First-principles data

| crystal | space group | theory | remark | result |
|---|---|---|---|---|
| Ba2Sb2O5 | P21/c | DFT-r2SCAN | doubtful | hole eff. mass (directional harmonic avg.) 1.333 m₀ |
| SrSiP2 | I-42d | HISS | - | hole eff. mass (directional harmonic avg.) 0.406 m₀; G_VRH 29.57 GPa; VRH-averaged elastic modulus E 76.70 GPa; C11 155.1 GPa; C12 55.78 GPa; C13 40.09 GPa |
| SrPbS2 | P4/mmm | DFT-PBEsol | - | hole eff. mass (directional harmonic avg.) 0.131 m₀; G_VRH 31.34 GPa; VRH-averaged elastic modulus E 79.48 GPa; Poisson's ratio νH in the Hill approximation 0.268; isotropic aggregate VP 4.158 km s⁻¹ |
| CsAg2Cl2I | P21/m | DFT-HSE06 | doubtful | hole eff. mass (directional harmonic avg.) 2.288 m₀ |